Computed values

S3SnSr (space group Pnma), La at the Sr position (La_Sr)
functional: the study of a defect (r²SCAN, against HSE06's band edges)
E_form (mid-gap Fermi level, growth conditions favoring the defect): -0.26 eV